Within DFT (r2SCAN), the (31-40) facet of Ca<sub>2</sub>Pt<sub>6</sub>Si<sub>3</sub> (space group P-62m) is found to have a surface energy γ of 1.34 J m-2.
Within r2SCAN+U, the (001) facet of PbTi<sub>2</sub>O<sub>6</sub> (space group C2/m) is found to have a surface energy γ of 1.05 J m-2.
The (101) facet of Cu<sub>2</sub>B<sub>2</sub>Te<sub>3</sub>S (space group C2) was studied in DFT (r2SCAN), where its surface energy γ equals 0.32 J m-2.
The (10-2) facet of Ag<sub>2</sub>F<sub>5</sub> (space group P-1) was studied in DFT (r2SCAN), where its surface energy γ equals 0.29 J m-2.